With r2SCAN ΔSCF, we obtain for a carbon-for-boron substitution paired with hydrogen at an interstitial site in zinc-blende BN (charge -2, atom: B with 3 N at 1.46 to 1.60 Å and 1 C at 1.59 Å, 1.6 Å from the defect) (remark: such values missed their lab check, which had only other elements) a B 1s XPS chemical shift relative to the defect-free host of -2.86 eV, a B 1s initial-state CLS vs. defect-free bulk of -2.74 eV and a core-hole screening component of the boron 1s XPS chemical shift vs. the defect-free crystal of -0.12 eV. With r2SCAN ΔSCF on r2SCAN+rVV10 geometries, we obtain for a B atom (in B2H6; bonded to 3 H, and to O of the surface) of reacted B2H6 (rearranged) on hydroxyl-terminated hexagonal La2O3(0001) with a surface OH density of 10.0 nm⁻² (adsorbate coverage of 0.83 per nm²) (remark: not checked against measurements; one of several forms of this termination; the surface is metastable, as it has a lower form; other products may be lower; a little less sure, as it converged slowly) a B 1s core-electron binding energy shift (ΔCEBE) relative to B bound to 4 H and B in an isolated B2H6 molecule of -3.09 eV and a relaxation contribution to the B 1s chemical shift, referenced to boron bonded to 4 H and one B in the free B2H6 molecule of -1.88 eV. With HSE06 ΔSCF on r2SCAN geometries, we obtain for a substitutional boron dopant paired with a substitutional sulfur dopant in C (No. 227) (charge -1, atom: B with 3 C at 1.55 to 1.57 Å and 1 S at 1.75 Å, part of the defect) (remark: such values missed their lab check, which had only other elements; one k-point can split like atoms by about 0.3 eV) a B 1s core-level shift with respect to B_C in the -1 charge state of 0.76 eV. With HSE06 ΔSCF on r2SCAN+rVV10 geometries, we obtain for a B atom (bonded to 3 F, and to N of the surface) of intact adsorbed BF3 on Si(100)-(2×1), with one NH2 and one H on each dimer, and every NH2 on the same side of the row (coverage 0.85 per nm²) (remark: not checked against measurements) a B 1s XPS peak shift in binding energy, referenced to B with 3 bonded F neighbours in BF3 vapour of -4.88 eV. With PBEsol ΔSCF on r2SCAN+rVV10 geometries, we obtain for a B atom (bonded to 4 H and B; 1.8 Å above the adsorbate-free surface's top heavy atom) of intact adsorbed B2H6 on bare monoclinic HfO2(001) (coverage 0.95 per nm²) (remark: not checked against measurements; the surface is metastable, as it has a lower form; at best metastable, as a reacted form is lower; a bond of the surface opens) a B 1s core-electron binding energy shift (ΔCEBE) relative to B bound to 4 H and B in an isolated B2H6 molecule of -0.59 eV. Calculations on a B atom (in BBr2; bonded to 2 Br, and to O of the surface) of the adsorbed product of the step O-H* + BBr3 → O-BBr2* + HBr on hydroxylated α-cristobalite SiO2(101) (single silanols, 4.9 OH/nm²) (adsorbate coverage of 0.61 per nm²) with HSE06 ΔSCF on r2SCAN+rVV10 geometries (remark: not checked against measurements; the product may have lower forms) yield a B 1s XPS peak shift in binding energy, referenced to B with 3 bonded Br neighbours in BBr3 vapour of -0.47 eV. With PBEsol ΔSCF on r2SCAN+rVV10 geometries, we obtain for a B atom (bonded to 3 F, and to 3 W of the surface) of intact adsorbed BF3 on bare W(110) (coverage 0.88 per nm²) (remark: not checked against measurements) a shift in B 1s core ionisation energy (binding energy plus adsorbate-free surface work function) relative to boron attached to 3 F in BF3 gas of -4.91 eV.